Calculated properties

## chalcopyrite LiInTe2 [I-42d]
hybrid DFT (HSE06) results
computed least direct gap: 2.32 eV
experimental value: band gap 1.5 eV (tetragonal, direct)

## Ca2SnSe4 (calcium tin selenide) [Cmmm]
r²SCAN+rVV10 results
volume: 28.2 Å³/atom